Simulation summary

amorphous SiO₂ surface model (OH coverage = 4.1 nm⁻²), band of the rock of CH3 bonded to Si (mixed with the antisymmetric Si-C stretch of CH3 bonded to Si; the 3rd highest in wavenumber of 3 such; 3 modes per cell) at the reacting site after the step O-H* + SiMe3(OEt) → O-SiMe3* + EtOH, cell covering 1.5 square nanometres
functional: rev-vdW-DF2
remark: such values missed their lab check in r2SCAN+rVV10; one small patch, and a learned potential made the glass; the product may have lower forms
harmonic band position averaged over modes with intensities as weights: 678 cm⁻¹